Calculated properties

At the DFT (r2SCAN) level, CaPt₂Sb₂ (P2₁/m, no. 11) shows a unscreened plasma energy of free electrons of 3.77 eV, a least unscreened plasma energy over polarisations of 2.61 eV, a lowest plasmon of 13.60 eV, a plasmonic quality −ε1/ε2 at 633 nm of 0.40, a sunlight absorbed by an opaque piece of 43 % and a daylight through a 10 nm film of 38 %.
At the DFT (r2SCAN) level, the 189Os Mössbauer spectrum of TiCoOsAl (F-43m) shows an isomer shift against a source of ¹⁸⁹Ir (Os) of -0.58 mm/s and a quadrupole coupling (Os) of 0.00 mm/s.
At the DFT (r2SCAN) level, CoPt₆Cu (P4/mmm, no. 123) shows a nearest neighbours (Co–Pt) of 2.73 Å, a nearest neighbours (Pt–Cu) of 2.73 Å and a nearest neighbours (Pt–Pt) of 2.73 Å.
According to r2SCAN+rVV10, Ba₂GaSnSe₅ (Cmc2₁, no. 36) has an electrons per atom (filled shells, Ba 5p) of 6.0, a band centre from the Fermi level (filled shells, Ba 5p) of -13.04 eV, an electrons per atom (filled shells, Ga 4s) of 1.1, a band centre from the Fermi level (filled shells, Ga 4s) of -7.49 eV, an electrons per atom (filled shells, Ga 4p) of 1.7 and an electrons per atom (filled shells, Sn 5s) of 1.6.
According to r2SCAN + spin-orbit coupling, Sr2CaTeO6 (P21/c) has a valence spin splitting of 0.00 meV, a valence spin splitting coefficient α of 0.00 eV Å, a conduction spin splitting of 0.00 meV and a conduction spin splitting coefficient α of 0.00 eV Å.
At the DFT (r2SCAN) level, Sc₃FePd₁₂ (P4/mmm, no. 123) shows a states at the Fermi level of 0.55 per eV per atom.
At the r2SCAN+rVV10 level, AgBi₂SnSe₅ (Cmc2₁, no. 36) shows an energy of formation of -0.3 eV per atom.
According to DFT (r2SCAN), HfPdPt2 (P4/mmm) has an elastic constant (C11) of 347 GPa, an elastic constant (C12) of 169 GPa, an elastic constant (C13) of 178 GPa, an elastic constant (C33) of 352 GPa, an elastic constant (C44) of 132 GPa and an elastic constant (C66) of 126 GPa.
According to r2SCAN+rVV10, Cs₆K₃GaSb₄ (P6₃/mmc, no. 194) has a hole mass (in the ab plane) of 2.2 m_e and a hole mass (along c) of 1.1 m_e.
According to DFT (r2SCAN), Mg₆PtAu₂ (Immm, no. 71) has a bulk modulus of 64 GPa.
According to DFT (r2SCAN), Ra₂CaOsO₆ (Fm-3m, no. 225) has a states at the Fermi level of 0.53 per eV per atom.
According to DFT (r2SCAN), La₃Mg₂Sb₃O₁₄ (R-3m, no. 166) has an electron mass (in the ab plane) of 0.43 m_e and an electron mass (along c) of 0.46 m_e.
At the r2SCAN+rVV10 level, YSb3Se6 (P21/m) shows a hole mass (at 4° from [101]) of 0.85 m_e, a hole mass (along b) of 0.88 m_e and a hole mass (at 3° from [10−1]) of 2.4 m_e.
According to DFT (r2SCAN), HfVGaN (P-3m1, no. 164) has an electrons per atom (filled shells, Ga 4p) of 2.2, a band centre from the Fermi level (filled shells, Ga 4p) of -2.89 eV, an electrons per atom (filled shells, N 2p) of 4.1 and a band centre from the Fermi level (filled shells, N 2p) of -5.88 eV.
According to DFT (r2SCAN), MoNi6Cu (P4/mmm) has an interband ε2 (0.5 eV) of 82, an interband ε2 (0.75 eV) of 89, an interband ε2 (1 eV) of 72, an interband ε2 (1.25 eV) of 73, an interband ε2 (1.5 eV) of 61 and an interband ε2 (2 eV) of 37.
At the DFT (r2SCAN) level, ZrTiIr (Pnma, no. 62) shows a mean Bader charge (Zr) of 1.55 e, a mean Bader charge (Ti) of 1.34 e and a mean Bader charge (Ir) of -2.89 e.